DFT results

cubic GeTiO3 (Pm-3m, #221) by AM05 (remark: doubtful) -> hole mass (harmonic mean over directions) 1.446 m_e
tetragonal MgAg2GeS4 (I-42m, #121) by PBEsol+D3 -> hole mass (harmonic mean over directions) 0.442 m_e